Simulation summary

[r2SCAN+rVV10] atomic Cl adsorbed on bare amorphous HfO2, 0.84 adsorbates per nm² (remark: one small patch, and a learned potential made the glass): shortest Cl_ads–Hf_surf bond distance = 2.52 angstrom